Simulation summary

cobalt monoboride (111) surface (Cmcm) by RPBE => E$_{ad}$ of Cl using RPBE -0.37 eV, DFT-RPBE OH adsorption energy -0.29 eV, relative adsorption energy E$_{ad}$(Cl) − E$_{ad}$(OH) at the RPBE level -0.08 eV